Simulation summary

formula	system	method	remark	⁷³Ge hyperfine principal value A1 (ordered by increasing magnitude) [MHz]	intermediate-magnitude principal value of the ⁷³Ge hyperfine tensor [MHz]	largest-magnitude principal value of the ⁷³Ge hyperfine tensor [MHz]
Ge	In-vacancy complex, at the measured lattice, charge -2, spin 1/2, about C2h symmetry, nucleus: Ge with 4 Ge at 2.44 to 2.46 Å, 2.46 Å from the atom with the most spin, mean of 4 alike	HSE06	probably depends on the cell's size; sensitive to the k-mesh; rough, as it's sensitive to the k-mesh; the isotropic part lacks core polarization	0.09	-0.15	-4.35